At the PBEsol level, LiZrPtGa in F-43m shows a hole mass (harmonic mean over directions) of 0.686 m_e, a shear modulus (Hill average) of 69.89 GPa, a Young's modulus (Hill average) of 180.2 GPa, an elastic constant C11 of 194.7 GPa and an elastic constant C12 of 116.8 GPa.
At the PBEsol level, MgPb2Zn2S5 in R3m shows a hole mass (harmonic mean over directions) of 0.348 m_e.
At the MGGAC level, YBi3S4Se2 in Pm shows a hole mass (harmonic mean over directions) of 0.563 m_e.
At the PBEsol level, BaNa2HfSe3S in Cm shows a hole mass (harmonic mean over directions) of 0.931 m_e, a shear modulus (Hill average) of 12.13 GPa, a Young's modulus (Hill average) of 31.73 GPa, a Poisson's ratio (Hill average) of 0.308 and a longitudinal speed of sound in a polycrystal of 2.979 km/s.
According to PBEsol, BaSiS3 in C2/m (remark: doubtful) has a hole mass (harmonic mean over directions) of 1.154 m_e.
According to HISS, K2NiF2Br2 in C2/m (remark: doubtful) has a hole mass (harmonic mean over directions) of 1.108 m_e.
At the optB88-vdW level, SrZnGa2O5 in C2 (remark: doubtful) shows a hole mass (harmonic mean over directions) of 0.758 m_e.
According to r2SCAN, Ca3SeSiC2 in Cmmm (remark: doubtful) has a hole mass (harmonic mean over directions) of 0.741 m_e.
At the r2SCAN level, Ga4AlAs2Sb3 in Imm2 shows a hole mass (harmonic mean over directions) of 0.094 m_e.
According to r2SCAN, MgPbTi2O6 in Pmm2 (remark: doubtful) has a hole mass (harmonic mean over directions) of 1.767 m_e.
According to optB88-vdW, CaHfN2 in P4/nmm has a hole mass (harmonic mean over directions) of 0.626 m_e, a shear modulus (Hill average) of 45.10 GPa, a Young's modulus (Hill average) of 120.5 GPa, an elastic constant C11 of 155.2 GPa and an elastic constant C12 of 123.3 GPa.
According to r2SCAN+SOC, Ag2HfCl6 in R-3 (remark: doubtful) has a hole mass (harmonic mean over directions) of 4.697 m_e.